{"formula": "a-Al2O3 slab with 7.2 surface OH per nm²", "case": "isopropoxodimethylaluminium adsorbed, A = 1.11 nm² per cell", "xc": "ωB97M-V//r2SCAN+rVV10", "remark": "not checked against measurements; includes a surface proton's move; one patch of a glass that a learned potential made; the slab has a lower form", "molecular adsorption energy (negative if bound) [eV]": -2.74}
{"formula": "formation of [Ru(C2H3O3)(H2O)4]²⁺ and 2 H2O from [Ru(H2O)6]³⁺ and C2H3O3⁻ in aqueous solution", "case": "ligand, in any protonation state: glycolate", "xc": "ωB97M-V/C-PCM//B3LYP-D4 with no outer waters", "remark": "the same calculation in ωB97M-V/SMD missed its lab check", "log K for binding at 25 °C": 21.8}
{"formula": "clean Co(0001)", "case": "reaction [C2H3O2]* + MoO2Cl2 → Cl* + [C2H3O2]MoO2Cl* at a full inhibitor layer of acetic acid (bound by AcOH → C2H3O2* + ½ H2; 6.8 per nm²), supercell area 1.47 nm², p_gas = 10 Pa", "xc": "transition-state theory on optB88-vdW//r2SCAN+rVV10", "remark": "not checked against measurements; no saddle was found; the adsorbed precursor is ionized, so this holds only at about one per cell; the products lie above the transition state; with estimated vibrations", "base-10 logarithm of the per-site forward rate in s⁻¹ at 400 °C, assuming no reverse reaction": 1.4}
{"formula": "gas-phase reaction [GaMe2(OiPr)]2 → 2 GaMe2(OiPr)", "xc": "CCSD(T)//PBE0-D3(BJ)", "remark": "not checked against measurements", "dissociation enthalpy at 298 K [kJ/mol]": 199.0}
{"formula": "clean monoclinic HfO2(-111) slab", "case": "Cl atom (bonded to Hf of the surface) of reacted Si2Cl6 (split into Cl4Si2 (on Hf and O) and 2 × Cl (on Hf)), adsorbed at a surface density of 0.76 × 10¹⁴ per cm²", "xc": "HSE06 ΔSCF on r2SCAN+rVV10 geometries", "remark": "not checked against measurements; other products may be lower", "ΔEB(Cl 2p3/2) relative to Si-bonded Cl in Si2Cl6 gas [eV]": -3.39}
{"formula": "disordered RuO2 on Ru(0001) with an OH density of 3.8 nm⁻² (ruthenium native-oxide model)", "case": "reaction O-H* + Ru(tmm)(CO)3 → O-Ru(CO)3(tmm·H)* (Ru(tmm)(CO)3 = tricarbonyl(trimethylenemethane)ruthenium) at a full inhibitor layer of butanethiol (bound by BuSH + OH* → C4H9S* + H2O; 3.8 per nm²), less one molecule per cell,, supercell area 1.57 nm², p_gas = 10 Pa", "xc": "transition-state theory on rev-vdW-DF2//r2SCAN+rVV10", "remark": "not checked against measurements; a higher saddle may lie on the way; an unconfirmed saddle; its electronic state is in doubt; one patch of a glass that a learned potential made; the product can fall back, so it assumes a further step that takes 1 s; the reference layer relaxed to a lower form; with estimated vibrations", "log10 of the net rate per site in s⁻¹ at 150 °C, for this reaction in the absence of competing ones": -27.5, "log10 of the net rate per site in s⁻¹ at 250 °C, for this reaction in the absence of competing ones": -24.9, "log10 of the net rate per site in s⁻¹ at 350 °C, for this reaction in the absence of competing ones": -23.2}
{"formula": "cobalt disilicide (CoSi2)", "sg": "Fm-3m", "case": "random distribution of B on the Si sublattice, 9% of Si sites, equivalent to 5.8 per 100 total lattice sites", "xc": "GGA-PBEsol", "remark": "many defects may have changed form on relaxing", "root mean square deviation (RMSD) of atomic positions from the lattice sites [Å]": 0.26, "largest principal strain against the perfect crystal at equal volume (in any cell, uncertain by up to 2 points) [%]": 1.5}
{"formula": "a-In–Ga–Zn–O with cation ratio In:Ga:Zn = 4:1:1", "case": "O atom (bonded to 3 In; to 3 In and 1 Ga without the defect; 2.81 Å from the defect) at an O vacancy (charge +2; the missing O was bonded to 2 In and 2 Ga; nearest metals Ga at 2.2 Å, In at 2.3 Å, In at 2.5 Å, Ga at 2.8 Å and Zn at 3.3 Å)", "xc": "r²SCAN", "remark": "not checked against measurements; a learned potential made the glass; includes a lasting rearrangement of the glass; without the cell's charged background, about 0.2 eV higher per unit of positive charge; with the core hole its sign may differ", "O 1s BE shift (initial state only) vs. mean O BE of the defect-free film [eV]": -0.14, "O 1s binding energy shift without final-state effects, relative to the same atom in the absence of the defect [eV]": -0.47}
{"formula": "amorphous Ga-Zn oxide (Ga:Zn = 1:5)", "case": "Zn atom (bonded to 4 O at 1.93 to 2.08 Å), defect-free, quenched sample 2", "xc": "LAK on r2SCAN geometries", "remark": "such values missed their lab check; a learned potential made the glass", "⁶⁷Zn NMR quadrupolar coupling parameter C_Q [MHz]": 18.7}
{"formula": "pristine (100) surface of TiN", "case": "reaction [C4H10O3Si]H* + MoCl5 → [C4H10O3Si]MoCl4* + HCl at a full inhibitor layer of butyltrihydroxysilane (bound by Si(nBu)(OH)3 → SiC4H11O3* + ½ H2; 5.6 per nm²), supercell area 1.78 nm², p_gas = 10 Pa", "xc": "transition-state theory on rev-vdW-DF2//r2SCAN+rVV10", "remark": "not checked against measurements; from a constrained structure, not a true saddle; its electronic state is in doubt; the adsorbed precursor is ionized, so this holds only at about one per cell; with estimated vibrations", "log10[k(400 °C)/s⁻¹] for the adsorbed precursor state reacting": -30.9}
{"formula": "clean W(110)", "case": "reaction HfCp2Me2 → Hf(C5H5)2Me* + Me* (HfCp2Me2 = bis(cyclopentadienyl)dimethylhafnium) at a full inhibitor layer of acetic acid (bound by AcOH → C2H3O2* + ½ H2; 7.4 per nm²), A = 1.48 nm² per cell", "xc": "r2SCAN+rVV10", "remark": "not checked against measurements; from a constrained structure, not a true saddle", "transition-state energy relative to the separated reactants [eV]": 6.95, "activation energy Ea referenced to the adsorbed state [eV]": 7.45, "change in transition-state energy on inhibition, inhibited minus uninhibited, most favourable site on each surface [eV]": 9.35}
{"formula": "unsupported 5-cation-layer Hf0.5Zr0.5O2 (-111) slab cleaved from the monoclinic P21/c phase", "case": "alternating Hf and Zr planes, 3 NH3 adsorbed per 44 Å² cell on each surface", "xc": "r2SCAN+rVV10", "remark": "not checked against measurements; sensitive to the arrangement of H; the k-mesh can miss a band edge", "E_vac − E_VBM at the surface with the higher E_vac [eV]": 4.47, "ionisation potential referenced to the lower of the two faces' vacuum levels [eV]": 4.45, "E_vac − E_CBM at the surface with the higher vacuum level [eV]": 0.74, "electron affinity relative to the lower of the film's two vacuum levels [eV]": 0.72, "theoretical band-gap energy (counting any surface states) [eV]": 3.7}
{"formula": "α-quartz SiO2", "sg": "P3221", "case": "B on Si's site next to Ge on Si's site, charge 0, spin 1/2, about C1 symmetry, nucleus: O with 1 Ge at 1.77 Å, with the most spin", "xc": "HSE", "local p-channel spin population (PAW-sphere projection) [electrons]": 0.741}
{"formula": "In/1H-WSe2 monolayer with one upper-face Se monovacancy (one In atom, no substrate)", "case": "at the saddle point for penetration through the sheet", "xc": "r2SCAN+rVV10", "energy cost of deforming the sheet [eV]": 7.03}
{"formula": "Pca2₁ HfO2 with an uncompensated oxygen-vacancy concentration of 3.12% of the O sublattice", "case": "Hf32O62 supercell, -2% biaxial strain in the (111) film plane, monodomain, long axis in direction 1 and fluorite-referenced polarization in direction 3", "xc": "r2SCAN+rVV10", "remark": "not checked against measurements", "d33,eff of a clamped film along the film normal [pm/V]": -2.41}
{"formula": "ZrAl", "sg": "Cmcm", "case": "random distribution of Al on the Zr sublattice, concentration 12% on the zirconium sublattice, 6.2 per 100 sites overall, frozen ions, orientationally averaged", "xc": "LDA + Kubo-Greenwood on PBEsol geometries", "remark": "not checked against measurements", "electrical resistivity in the T → 0 limit [micro-ohm cm]": 140, "ρ_res/c (c = defect concentration) [μΩ cm per % of sites]": 22}
{"formula": "dissociation of adsorbed AlCl2I into adsorbed AlClI and an adsorbed Cl atom on Al-terminated γ-TiAl(110)", "xc": "harmonic transition-state theory on r2SCAN+rVV10//rev-vdW-DF2", "remark": "the same calculation in rev-vdW-DF2 missed its lab check on barriers; the slab's lower magnetic state isn't used", "log10 kf(200 °C) in s⁻¹": 10.4, "log10 kf(300 °C) in s⁻¹": 10.8, "log10 kf(400 °C) in s⁻¹": 11.1, "log10 of the reverse rate coefficient in s⁻¹ per surface site at 300 °C, for unit coverages of the reacting species": 11.7, "log₁₀ of the surface reaction probability per collision from the gas phase at 300 °C": 0.0}
{"formula": "Si(111), with one H on each top Si atom", "case": "etch step (*Si)SiBr3 → *SiBr + SiBr2(g) (SiBr2 leaving), 1.15 nm² cell", "xc": "transition-state theory on HSE06-D3(BJ)//r2SCAN+rVV10", "remark": "r2SCAN+rVV10 missed its lab check on barriers", "decimal logarithm of the rate constant for surmounting the barrier (s⁻¹) at T = 25 °C": -16.0, "decimal logarithm of the rate constant for surmounting the barrier (s⁻¹) at T = 250 °C": -3.5, "decimal logarithm of the rate constant for surmounting the barrier (s⁻¹) at T = 600 °C": 3.1}
{"formula": "F occupying the oxygen site in amorphous 1:1:4 In-Ga-Zn oxide", "case": "threefold O site in the pristine host, with Ga at 1.82 Å and Zn at 1.90 and 1.94 Å", "xc": "HISS", "remark": "a learned potential made the glass; not checked against measurements; one site in one model", "energy change on filling the oxygen vacancy from ½F2 (charge 0 before and +1 after, Fermi level at the conduction band edge, negative if favourable) [eV]": -4.25, "energy change on filling the oxygen vacancy from ½F2 (charge +2 before and +1 after, Fermi level at the conduction band edge, negative if favourable) [eV]": -5.34}
{"formula": "gas-phase reaction InMe2(CH2tBu) → InMe2 + CH2tBu", "xc": "a collision-limit estimate on r2SCAN-D4//PBE0-D3(BJ)", "remark": "not checked against measurements", "log10 of the upper-bound first-order rate constant (s⁻¹) in the high-pressure limit at 200 °C": -5.1, "log10 of the upper-bound first-order rate constant (s⁻¹) in the high-pressure limit at 300 °C": -0.7, "log10 of the upper-bound first-order rate constant (s⁻¹) in the high-pressure limit at 400 °C": 2.4}
{"formula": "ferroelectric lithium tantalate", "sg": "R3c", "case": "Ni in an interstitial position", "xc": "r2SCAN with HSE06 band edges", "remark": "a lower state may be missing; a charge may not be stable; such peaks were too low in GaN", "emission peak energy for radiative electron capture in charge state +3 [eV]": 2.44}
{"formula": "perovskite-type CaTiO3 in which zirconium replaces 6 of the titanium atoms in 8 formula units", "case": "single SQS, zero stress, space group P21", "xc": "r2SCAN+rVV10", "remark": "not checked against measurements", "average bond length dav of Ca [Å]": 2.440, "shortest Ca bond length [Å]": 2.287, "effective number of neighbours coordinating calcium": 6.5, "maximum Ca displacement from the ideal position [Å]": 0.37, "average bond length dav of Zr [Å]": 2.089, "shortest Zr bond length [Å]": 2.064}
{"formula": "O vacancy with added F near the interface of Al2O3 on GaN(0001)", "case": "depth 0.8 Å in a-Al2O3 from interface 1 with the Ga face (0001) of GaN", "xc": "HISS", "remark": "one site in one model; a lower structure may be missing; not checked against measurements", "energy of reaction for passivation, with the atomic chemical potential fixed by F2 molecules and EF at the centre of the GaN band gap (negative if energy is released) [eV]": -5.46, "passivation reaction energy (negative if exothermic) from HF, releasing 1/2 H2 (Fermi level at mid-gap of GaN) [eV]": -2.42}
{"formula": "N occupying the oxygen site in amorphous 3:1:2 In-Ga-Zn oxide", "case": "O site, defect-free cell: d(O–Ga) = 1.88 Å, d(O–Zn) = 2.01 Å, d(O–In) = 2.10, 2.16 Å", "xc": "HISS", "remark": "a learned potential made the glass; not checked against measurements, and a related check on crystals missed; a single hole may be bound too weakly; one site in one model; may include the glass's own relaxation", "effective correlation energy U_eff [eV]": -1.58}